Computed values

DFT-PBEsol predicts that CdZn7Te8 (R3m) has a volume of 28.7 Å³/atom.
SCAN gives Ga2Si2O7 (C2/m) a volume of 10.3 Å³/atom.